{"compound": "*COOH → *CO2 + *H on Al3Ti(110) (Al-terminated)", "method": "harmonic transition-state theory on r²SCAN+rVV10//rev-vdW-DF2", "remark": "the same calculation in rev-vdW-DF2 missed its lab check on barriers; further bonds break past the saddle", "log10 of the forward rate constant in s⁻¹ (200 °C)": 7.4, "log10 of the forward rate constant in s⁻¹ (300 °C)": 8.3, "log10 of the forward rate constant in s⁻¹ (400 °C)": 9.0, "log10 of the backward rate constant in s⁻¹ (300 °C, per site at unit coverages)": 4.5}
{"compound": "the reaction Al(C2H5)2(Cp)* → Al(C2H5)2* + (Cp)* on Al/Ni-terminated NiAl(110)", "method": "harmonic transition-state theory on RPBE//rev-vdW-DF2", "remark": "no saddle was found on the path; the reactant is unbound in this method, so this means little", "log10 of the forward rate constant in s⁻¹ (200 °C)": 12.5, "log10 of the forward rate constant in s⁻¹ (300 °C)": 12.8, "log10 of the forward rate constant in s⁻¹ (400 °C)": 12.9}